Calculated properties

When one impact of a neutral 15 eV He atom on bare W(100) (incident along the normal, on a line that passes 1.86 Å from W at the top and 1.99 Å from W at the top, slab at 0 K, depths below the host's highest atom, negative above it) is calculated with r²SCAN molecular dynamics (remark: one trajectory, not a mean), the kinetic energy of the slab (at 0.5 fs) is 0.00 eV, the kinetic energy of the slab (at 2.9 fs) is 0.00 eV, the kinetic energy of the slab (at 5.4 fs) is 0.00 eV, the kinetic energy of the slab (at 7.8 fs) is 0.00 eV, the kinetic energy of the slab (at 10.4 fs) is 0.00 eV and the kinetic energy of the slab (at 13.3 fs) is 0.02 eV.